{"compound": "InGa6P7", "space_group": "P1", "system": "Ge_Ga center (site 2 of 3), site fraction 1/12", "method": "r²SCAN+SOC", "remark": "doubtful", "substitution energy [eV]": 1.99}